Compound  System  Theory  Remark  Result
surface-hydroxylated m-HfO₂(1̄11) (2.3 OH_t and 2.3 OH_br per nm²)  Hf atom (in C9H24HfN3O3; bonded to 3 N, and to 2 O of the surface) of the adsorbed product of the step O-Hf(NEtMe)3* + O3 → O-Hf(NEtMe)2(NMeCHMe-OOOH)* (earlier: Hf(NEtMe)4 binds at O-H and loses NEtMe as HNEtMe), adsorption density 0.76 nm⁻²  r2SCAN ΔSCF on r2SCAN+rVV10 geometries  not checked against measurements; the product may have lower forms; less sure for a transition metal in a compound  core-level Hf 4f7/2 binding-energy shift (relative to Hf bonded to 4 N in gaseous Hf(NEtMe)4) 0.69 eV; initial-state part of the Hf 4f7/2 shift (relative to Hf bonded to 4 N in gaseous Hf(NEtMe)4) 1.52 eV; final-state (screening) part of the Hf 4f7/2 shift (relative to Hf bonded to 4 N in gaseous Hf(NEtMe)4) -0.83 eV
OH-terminated α-quartz SiO₂(0001) with 9.7 OH nm⁻² as geminal silanols  Hf atom (in Cl3Hf; bonded to 3 Cl, and to 2 O of the surface) of the adsorbed product of the step O-H* + HfCl4 → O-HfCl3* + HCl, adsorption density 0.70 nm⁻²  HSE06 ΔSCF on r2SCAN+rVV10 geometries  not checked against measurements; the product may have lower forms; less sure for a transition metal in a compound  core-level Hf 4f7/2 binding-energy shift (relative to Hf bonded to 4 Cl in gaseous HfCl4) -1.13 eV
β-Si₃N₄(0001) surface with 6.0 NH₂ and 6.0 NH groups per nm²  Hf atom (bonded to 4 O, and to N of the surface) of intact adsorbed Hf(OMe)4, adsorption density 0.67 nm⁻²  r2SCAN ΔSCF on r2SCAN+rVV10 geometries  not checked against measurements; less sure for a transition metal in a compound  core-level Hf 4f7/2 binding-energy shift (relative to Hf bonded to 4 O in gaseous Hf(OMe)4) -1.34 eV; initial-state part of the Hf 4f7/2 shift (relative to Hf bonded to 4 O in gaseous Hf(OMe)4) -0.41 eV; final-state (screening) part of the Hf 4f7/2 shift (relative to Hf bonded to 4 O in gaseous Hf(OMe)4) -0.93 eV
clean RuAl(110) slab  Hf atom (in Cl3Hf; bonded to 3 Cl, and to 2 Ru and Al of the surface) of reacted HfCl4 (split into Cl3Hf (on Al and Ru) and Cl (on Al and Ru)), adsorption density 1.00 nm⁻²  r2SCAN ΔSCF on r2SCAN+rVV10 geometries  not checked against measurements; other products may be lower; less sure for a transition metal in a compound  core-level Hf 4f7/2 binding-energy shift (relative to Hf bonded to 4 Cl in gaseous HfCl4, after adding the adsorbate-free surface's work function) -3.97 eV; initial-state part of the Hf 4f7/2 shift (relative to Hf bonded to 4 Cl in gaseous HfCl4, after adding the adsorbate-free surface's work function) -1.14 eV; final-state (screening) part of the Hf 4f7/2 shift (relative to Hf bonded to 4 Cl in gaseous HfCl4, after adding the adsorbate-free surface's work function) -2.83 eV
Si(100)-(2×1):H with H–Si–Si–H dimers  Hf atom (in C3H9HfO3; bonded to 3 O, and to Si of the surface) of the adsorbed product of the step Si-H* + Hf(OMe)4 → Si-Hf(OMe)3* + MeOH, adsorption density 0.85 nm⁻²  r2SCAN ΔSCF on r2SCAN+rVV10 geometries  not checked against measurements; the product may have lower forms; less sure, as electrons probably drifted into a level that the hole pulls down; less sure for a transition metal in a compound  core-level Hf 4f7/2 binding-energy shift (relative to Hf bonded to 4 O in gaseous Hf(OMe)4) -0.68 eV; final-state (screening) part of the Hf 4f7/2 shift (relative to Hf bonded to 4 O in gaseous Hf(OMe)4) -1.82 eV